* W [Im$\bar{3}$m], [$\bar{1}$11] step on the (211) surface, vicinal model: unreconstructed (312), single-height steps, terrace width = 6.7 Å: GGA-PBEsol (remark: the same calculation in r2SCAN+rVV10 missed its lab check) step formation energy E$_{step}$ per unit cell along the step 163 meV, step energy per unit length 59.6 meV/Å
* TiN [Fm-3m], open step along [11-2] on the Ti-ended (111) surface, unreconstructed, one layer high, from the vicinal (153) surface with terraces 4.5 Å wide, second lowest-energy edge termination in PBEsol at midway chemical potentials, whose least coordinated atom is Ti with 2 neighbours, stoichiometric: r2SCAN+rVV10 on rescaled PBEsol geometries (remark: this method missed its lab check; run without spin, though a magnetic state lies lower; the unreconstructed terrace may be unstable against steps) step formation energy E$_{step}$ per unit cell along the step 681 meV, step energy per unit length 131.4 meV/Å